Calculated properties

hybrid DFT (HSE06) predicts that H interstitial defect in the vicinity of the orthorhombic HfO2(100)/a-Al2O3 interface (1.5 Å into the orthorhombic HfO2 from interface 1, bonded to 1 Hf + 1 O at charge +1, bonded to 2 Hf at charge -1) (remark: one site in one model; shallow levels aren't counted) has a thermodynamically stable charge state at E_F = E_VBM of orthorhombic HfO2 of 1 e and a favored charge state at E_F = E_C of orthorhombic HfO2 of -1 e. hybrid DFT (HSE06) gives an O vacancy with 2 La in place of 2 Hf beside it near the interface of orthorhombic HfO2(100) on amorphous SiO2 (in o-HfO2, 0.7 Å away from interface 1) (remark: one site in one model; shallow levels aren't counted; includes a wider rearrangement of the stack) a thermodynamically stable charge state at E_F = E_VBM of orthorhombic HfO2 of 0.00 e and a favored charge state at E_F = E_C of orthorhombic HfO2 of -2 e.